DFT results

crystal & case & theory & shortest C–H bond [Å] & maximum carbon–hydrogen bond distance [Å] & d_min(C-C) [Å] & largest C-C bond distance [Å] \\
\hline
gaseous cymene & cymene: p-cymene & PBE0-D3(BJ) & 1.080 & 1.09 & 1.380 & 1.52 \\